First-principles data

## B3P3N8 [Pm]
r2SCAN results
bulk modulus: 255 GPa

## Au2BaSe2 [Fmmm]
r²SCAN+rVV10 results
bulk modulus: 53 GPa

## Co2CaP2 [I4/mmm], treated as non-magnetic
PBE results
bulk modulus: 73 GPa

## Zn2Pt5Hf [I4/mmm]
r2SCAN results
bulk modulus: 219 GPa

## Gd3Pt4Se [P4/mmm]
r2SCAN results
bulk modulus: 115 GPa

## SmSbO4 [P2/c]
r2SCAN results
bulk modulus: 141 GPa

## CuSeO3 [P4/nmm]
r²SCAN+rVV10 results
bulk modulus: 63 GPa

## Ta3RuS6 [P6_322]
r2SCAN results
bulk modulus: 121 GPa

## double perovskite TaLa2NaO6
r2SCAN results
bulk modulus: 109 GPa

## GaWV4C4 [P-6m2]
r2SCAN results
bulk modulus: 260 GPa

## GaPtLi2 [F-43m]
PBE results
bulk modulus: 83 GPa

## AgO [P4_2/mmc], treated as non-magnetic
PBE results
bulk modulus: 103 GPa

## LuTa2B6 [P6/mmm]
r2SCAN results
bulk modulus: 271 GPa

## BiNaO3 [Pnma]
r2SCAN results
bulk modulus: 104 GPa

## NiNbB [P-62m]
r2SCAN results
bulk modulus: 267 GPa

## ScOs [Pm-3m]
r2SCAN results
bulk modulus: 177 GPa